First-principles data

formula; case; functional; isotropic part of the nitrogen-14 hyperfine tensor [MHz]; dipolar hyperfine coupling T of ¹⁴N (A∥ = A_iso + 2T) [MHz]; ¹⁴N NQCC [MHz]; EFG asymmetry parameter η; Voronoi spin population of the atom [electrons]; spin-up minus spin-down s occupation in the atom's PAW sphere [electrons]
w-aluminium nitride; (Si_{Al} + Be_{Al}) complex, charge +1, spin 1/2, about Cs symmetry, nucleus: N with 3 Al at 1.89 Å, with the most spin; HSE06; 21.7; 35.4; 5.80; 0.00; 0.770; 0.017
hexagonal gallium mononitride; (Fe_{Ga} + F_{N}) complex, charge +2, spin 5/2, about Cs symmetry, nucleus: N with 1 Fe at 1.91 Å and 3 Ga at 1.95 to 1.97 Å, 1.91 Å from the atom with the most spin, mean of 2 alike; HSE06; 4.28; 1.00; -0.68; 0.37; 0.197; 0.009